compound	space group	method	energy of formation [eV/atom]
As<sub>2</sub>CsFeRu	Pmma, no. 51	r²SCAN	-0.4
AlLiN<sub>4</sub>Si<sub>2</sub>	Pc, no. 7	r²SCAN	-1.4
BCl<sub>4</sub>K	Cmc2<sub>1</sub>, no. 36	GGA-PBE	-1.4
BaPd2PbAs	I4/mmm	r²SCAN	-0.7